{"formula": "Ge2BiSbTe5", "sg": "Cm", "case": "(010) surface, 12.3 Å film", "xc": "RPBE", "E_vac − E_CBM [eV]": 3.87}